{"compound": "ordered Y2Si2.5Ge0.5", "space_group": "C2/m, No. 12", "method": "PET-OMAD-S (machine-learned potential)", "energy of formation [eV per atom]": -0.78}
{"compound": "Cu2VS4", "space_group": "P-42m, No. 111", "method": "optB86b-vdW", "remark": "doubtful: it includes the strain energy of another functional's geometry", "energy of formation [eV per atom]": -0.60}
{"compound": "ordered In0.2Al0.8P0.8As0.2", "space_group": "R3m, No. 160", "method": "PBEsol+D3(BJ)", "remark": "doubtful: it includes the strain energy of another functional's geometry", "energy of formation [eV per atom]": -0.39}
{"compound": "Hf4P5", "space_group": "I4/m, No. 87", "method": "MS-B86bl", "energy of formation [eV per atom]": -1.06}
{"compound": "Ba6Os2N6O", "space_group": "R-3, No. 148", "method": "HSE06", "energy of formation [eV per atom]": -0.78}
{"compound": "Ga2SiO5", "space_group": "Cmcm, No. 63", "method": "r2SCAN+D4", "remark": "doubtful: it includes the strain energy of another functional's geometry", "energy of formation [eV per atom]": -2.36}
{"compound": "ErIr2Si2", "space_group": "I4/mmm", "method": "r2SCAN", "energy of formation [eV per atom]": -1.24}
{"compound": "IrAuSn4", "space_group": "P4/mmm, No. 123", "method": "PBEsol", "energy of formation [eV per atom]": -0.23}
{"compound": "Mg2CdS2Se", "space_group": "Cmc21", "method": "MS0", "remark": "doubtful: it includes the strain energy of another functional's geometry", "energy of formation [eV per atom]": -1.25}
{"compound": "BaTl2MoWO8", "space_group": "R3m, No. 160", "method": "PBEsol", "energy of formation [eV per atom]": -2.05}
{"compound": "SrGeF6", "space_group": "R-3m, No. 166", "method": "LDA", "remark": "doubtful: it includes the strain energy of another functional's geometry", "energy of formation [eV per atom]": -3.29}
{"compound": "SrAl2S4", "space_group": "Cccm, No. 66", "method": "PBEsol", "energy of formation [eV per atom]": -1.49}
{"compound": "ordered KO3I0.5Br0.5", "space_group": "R3m, No. 160", "method": "SCAN", "energy of formation [eV per atom]": -0.96}
{"compound": "MgCd2Zn3S6", "space_group": "P31m, No. 157", "method": "PBEsol+D3", "remark": "doubtful: it includes the strain energy of another functional's geometry", "energy of formation [eV per atom]": -0.88}
{"compound": "Ga3AlN2As2", "space_group": "Cm", "method": "r2SCAN+SOC", "remark": "doubtful: it includes the strain energy of another functional's geometry", "energy of formation [eV per atom]": -0.31}
{"compound": "InAl2Ga3PAs5", "space_group": "Cm, No. 8", "method": "TPSS", "remark": "doubtful: it includes the strain energy of another functional's geometry", "energy of formation [eV per atom]": -0.36}
{"compound": "Rb2CdNiF6", "space_group": "Fm-3m, No. 225", "method": "r2SCAN", "remark": "not the ground state", "energy of formation [eV per atom]": -2.67}
{"compound": "Ba2AuN", "space_group": "R-3m, No. 166", "method": "r2SCAN+D4", "energy of formation [eV per atom]": -0.69}
{"compound": "CuAgIrBr6", "space_group": "R3, No. 146", "method": "rVV10", "energy of formation [eV per atom]": -0.55}
{"compound": "Ba3Al2Bi4", "space_group": "C2/m", "method": "r2SCAN", "energy of formation [eV per atom]": -0.73}
{"compound": "YRh4Ge2", "space_group": "P4_2/mnm, No. 136", "method": "r2SCAN+SOC", "remark": "doubtful: it includes the strain energy of another functional's geometry", "energy of formation [eV per atom]": -0.75}
{"compound": "LaYCu4Si4", "space_group": "Cmmm, No. 65", "method": "LAK", "remark": "doubtful: it includes the strain energy of another functional's geometry", "energy of formation [eV per atom]": -0.54}
{"compound": "Ba2SnPbOs2O12", "space_group": "C2", "method": "r2SCAN", "energy of formation [eV per atom]": -1.70}
{"compound": "Ca2MgRh2", "space_group": "P4/mbm, No. 127", "method": "SevenNet-0 (machine-learned potential)", "energy of formation [eV per atom]": -0.33}
{"compound": "ordered In0.2Ga0.8P", "space_group": "I-4m2, No. 119", "method": "PBEsol", "energy of formation [eV per atom]": -0.35}
{"compound": "ordered Ta0.5Nb0.5VNi6", "space_group": "Fmm2, No. 42", "method": "MACE-MPA-0 (machine-learned potential)", "energy of formation [eV per atom]": -0.27}
{"compound": "LaCu2P2", "space_group": "I4/mmm, No. 139", "method": "PET-MAD-S 1.6 (machine-learned potential)", "energy of formation [eV per atom]": -0.84}
{"compound": "Te2As2S", "space_group": "P-1", "method": "rVV10", "energy of formation [eV per atom]": -0.04}
{"compound": "ordered SnTe0.25S1.75", "space_group": "P3m1, No. 156", "method": "r2SCAN", "remark": "doubtful: it includes the strain energy of another functional's geometry", "energy of formation [eV per atom]": -0.45}
{"compound": "Ca4Al2N", "space_group": "I4_1/amd, No. 141", "method": "OFR2", "remark": "doubtful: it includes the strain energy of another functional's geometry", "energy of formation [eV per atom]": -0.56}
{"compound": "Zn4As5P3", "space_group": "P1", "method": "PET-OMat-S+D3(BJ) (machine-learned potential)", "energy of formation [eV per atom]": -0.08}
{"compound": "Fe4As3PSe4", "space_group": "P1, No. 1", "method": "HSE06", "energy of formation [eV per atom]": -0.04}